Simulation summary

crystal, space group, system, theory, remark, result
Ni3CuAl2, "P4/mmm, no. 123", -, DFT-HSE06, -, density of states within about 0.4 eV of the Fermi level 0.303 states/eV per atom; elastic constant C11 175.2 GPa; elastic constant C12 196.7 GPa; elastic constant C13 131.4 GPa; elastic constant C33 251.8 GPa; elastic constant C44 113.3 GPa
Ra2ScPtO6, Fm-3m, -, DFT-HSE06, "doubtful: the cells may be in different spin or electronic states, so their differences needn't come from the stated change", density of states within about 0.4 eV of the Fermi level 0.524 states/eV per atom
MgTiZn, "P4/nmm, no. 129", -, DFT-HSE06, -, density of states within about 0.4 eV of the Fermi level 0.516 states/eV per atom
BaCaRh2Ge2, P4mm, "neutral Ge-on-Rh antisite, 24-atom cell", DFT-r2SCAN, -, density of states within about 0.4 eV of the Fermi level 0.558 states/eV per atom